Computed values

ZnO [P6₃mc], -0.5% (112̄0) biaxial strain; HSE06; computed band gap 2.41 eV [expt.: unstrained ZnO (hexagonal): band gap 3.3 eV (298 K, direct, approximate)]